Crystal & System & Method & Remark & Electron-impact TICS at 10 eV [Å²] \\
\hline
gaseous WI5 & name: tungsten pentaiodide & binary-encounter-Bethe (BEB) theory on Hartree-Fock orbitals with an ωB97M-V threshold & not checked against measurements; its ionization threshold is unsure & 0.671 \\